Calculated properties

Formula & Space group & Theory & Result \\
\hline
BaIr2Sn2 intermetallic & I4/mmm, tetragonal & r²SCAN & avg. Bader charge (Ba) 1.28 e; avg. Bader charge (Ir) -1.15 e; avg. Bader charge (Sn) 0.51 e \\
Ag3Zn intermetallic & P6_3/mmc, hexagonal & r²SCAN & unscreened free-electron (Drude) plasma energy 8.31 eV; unscreened plasma energy (minimum over polarisation directions) 7.81 eV; −ε_1/ε_2 at 633 nm 4.7; solar absorptance of an opaque sample 11 %; VLT (10 nm film) 43 %; spectral width of the indefinite-permittivity range 0.00 eV \\
LaAg8In3 intermetallic & P3m1, trigonal & r²SCAN & cell volume per atom 21 A^3/atom \\
Cu3Al intermetallic & R-3m, rhombohedral & r²SCAN & avg. Bader charge (Cu) -0.40 e; avg. Bader charge (Al) 1.21 e \\